DFT results

GGA-PBE run on rhombohedral CdMnO2 (space group R-3m), (0001)-plane biaxial strain: +0.75% (remark: not the ground state) finished: Fermi velocity averaged over the Fermi surface = 2.342 10⁵ m/s, largest local magnetic moment (spin contribution) = 4.408 μ_B, strain energy = 0.777 meV/atom, direction-averaged in-plane stress σ_ip (positive for tension) = 1.536 GPa
LAK run on Sb (space group Pm-3m), at 1 GPa finished: Fermi velocity averaged over the Fermi surface = 16.20 10⁵ m/s